Within r²SCAN+rVV10, MoO2Cl2 adsorbed on non-crystalline HfO2 with 6.7 surface OH groups per square nanometer (1.19 nm² supercell) (remark: not checked against measurements; one patch of a glass that a learned potential made) is found to have a molecular adsorption energy (negative if bound) of -1.92 eV.

TaCl5 adsorbed on methylated amorphous SiO2 (a model of SiOCH), with 2.8 Si-CH3 and 1.4 OH per nm² (1.45 nm² cell) was studied in optB88-vdW//r²SCAN+rVV10 (remark: not checked against measurements; one patch of a glass that a learned potential made; the slab may have a lower form), where its molecular adsorption energy (negative if bound) equals -1.02 eV.

H2O adsorbed on a full inhibitor layer of pyridine (bound by pyridine → C5H4N* + ½ H2; 4.7 per nm²) on bare (111) face of copper (1.48 nm² supercell) was studied in r²SCAN+rVV10 (remark: this method missed its lab check on layers' densities and losses), where its molecular adsorption energy (negative if bound) equals -0.36 eV.

Within optB88-vdW//r²SCAN+rVV10, aniline adsorbed on Cu2O(100) with 5.6 bridging OH per nm² (a model of copper's native oxide) (1.43 nm² cell) (remark: not checked against measurements) is found to have a molecular adsorption energy (negative if bound) of -0.91 eV.

Within r²SCAN+rVV10, bis(ethylbenzene)molybdenum adsorbed on a full inhibitor layer of butanethiol (bound by BuSH → C4H9* + S* + ½ H2; 2.7 per nm²) on bare (110) face of tungsten (1.48 nm² supercell) (remark: not checked against measurements; a structure isn't fully relaxed) is found to have a molecular adsorption energy (negative if bound) of -0.96 eV.

Within ωB97M-V//r²SCAN+rVV10, HfCl4 adsorbed on a full inhibitor layer of 1,2,4-triazole (bound by triazole + NH2* → C2H2N3* + NH3; 3.4 per nm²) on a-Si3N4 surface bearing 4.3 NH2 groups and 4.3 NH groups per nm² (1.16 nm² supercell) (remark: not checked against measurements; one patch of a glass that a learned potential made; the slab has a lower form) is found to have a molecular adsorption energy (negative if bound) of -1.81 eV.

MoO2Cl2 adsorbed on a full inhibitor layer of butanethiol (bound by BuSH + OH* → C4H9S* + H2O; 4.1 per nm²), less one molecule per cell, on a-WO3 with 4.1 OH/nm² (W native oxide model) (1.46 nm² supercell) was studied in rev-vdW-DF2//r²SCAN+rVV10 (remark: not checked against measurements; includes a rearrangement of the surface; one patch of a glass that a learned potential made), where its molecular adsorption energy (negative if bound) equals -0.74 eV.

Within HSE06-D3(BJ)//r²SCAN+rVV10, bis(ethylcyclopentadienyl)ruthenium adsorbed on OH-terminated 4H-SiC(0001) (one OH per surface Si atom) (0.98 nm² supercell) (remark: not checked against measurements; on the hexagonally stacked one of this polytype's two terraces) is found to have a molecular adsorption energy (negative if bound) of -0.84 eV.

MoCl5 adsorbed on a full inhibitor layer of (dimethylamino)trimethylsilane (bound by SiMe3(NMe2) → SiC5H14N* + ½ H2; 2.0 per nm²) on bare (0001) face of cobalt (1.47 nm² supercell) was studied in rev-vdW-DF2//r²SCAN+rVV10 (remark: not checked against measurements; the inhibitors move aside, over an unknown barrier), where its molecular adsorption energy (negative if bound) equals -3.99 eV.

Within optB88-vdW//r²SCAN+rVV10, bis(ethylcyclopentadienyl)ruthenium adsorbed on a full inhibitor layer of butanethiol (bound by BuSH → C4H9S* + ½ H2; 5.6 per nm²) on pristine TiN(100) (1.78 nm² supercell) (remark: not checked against measurements; its electronic state is in doubt; the reference layer relaxed to a lower form) is found to have a molecular adsorption energy (negative if bound) of -0.62 eV.

Methoxo(methyl)bis(methylcyclopentadienyl)hafnium adsorbed on a full inhibitor layer of acetic acid (bound by AcOH → C2H3O2* + ½ H2; 7.6 per nm²) on bare (0001) face of ruthenium (1.57 nm² supercell) was studied in optB88-vdW//r²SCAN+rVV10 (remark: not checked against measurements), where its molecular adsorption energy (negative if bound) equals -0.80 eV.

Aniline adsorbed on Si(100)-(2×1), with one H on each dimer atom (1.18 nm² cell) was studied in optB88-vdW//r²SCAN+rVV10 (remark: not checked against measurements), where its molecular adsorption energy (negative if bound) equals -0.50 eV.

Hf(NO3)4 adsorbed on non-crystalline TiO2 with 4.1 surface OH groups per square nanometer (1.46 nm² supercell) was studied in HSE06-D3(BJ)//r²SCAN+rVV10 (remark: not checked against measurements; one patch of a glass that a learned potential made), where its molecular adsorption energy (negative if bound) equals -1.73 eV.

Bis(ethylbenzene)molybdenum adsorbed on a full inhibitor layer of ethanol (bound by EtOH + OH* → C2H5O* + H2O; 5.4 per nm²), less one molecule per cell, on amorphous Al2O3 with 7.2 OH per nm² (1.11 nm² cell) was studied in HSE06-D3(BJ)//r²SCAN+rVV10 (remark: not checked against measurements; crowded by its periodic images; one patch of a glass that a learned potential made; the slab has a lower form), where its molecular adsorption energy (negative if bound) equals -1.00 eV.

MoO2Cl2 adsorbed on a full inhibitor layer of (dimethylamino)trimethylsilane (bound by SiMe3(NMe2) + H* → SiC3H9* + C2H7N; 2.5 per nm²) on a-Si2N2O (NH2: 1.7 nm⁻², OH: 3.4 nm⁻², NH: 3.4 nm⁻²) (1.18 nm² supercell) was studied in optB88-vdW//r²SCAN+rVV10 (remark: not checked against measurements; one patch of a glass that a learned potential made; the slab has a lower form), where its molecular adsorption energy (negative if bound) equals -0.55 eV.

Tetrakis(dimethylamido)hafnium adsorbed on a full inhibitor layer of butanethiol (bound by BuSH + OH* → C4H9S* + H2O; 3.1 per nm²) on non-crystalline Ta2O5 with 4.7 surface OH groups per square nanometer (1.27 nm² supercell) was studied in HSE06-D3(BJ)//r²SCAN+rVV10 (remark: not checked against measurements; one patch of a glass that a learned potential made; the slab has a lower form), where its molecular adsorption energy (negative if bound) equals -1.52 eV.

HfCl4 adsorbed on bare C54-TiSi2(001) (1.57 nm² cell) was studied in optB88-vdW//r²SCAN+rVV10 (remark: not checked against measurements; the slab has a lower form), where its molecular adsorption energy (negative if bound) equals -3.30 eV.

H2O adsorbed on a full inhibitor layer of acetylacetone (enol) (bound by Hacac + OH* → C5H7O2* + H2O; 2.8 per nm²) on wurtzite CoO(0001) with 5.7 bridging OH per nm² (a model of cobalt's native oxide) (1.40 nm² cell) was studied in r²SCAN+rVV10 (remark: this method missed its lab check on layers' densities and losses; includes a rearrangement of the surface), where its molecular adsorption energy (negative if bound) equals -1.06 eV.